Ga2AuPdCa (space group P4/nmm), (100) facet, 6.3 Å film / HSE06 / calculated VBM–CBM gap: 0.00 eV
Ga5Ni (space group I4/mcm), Cu_Ni center, 1 in 4 / r²SCAN+rVV10 / substitution energy E_sub: 1.02 eV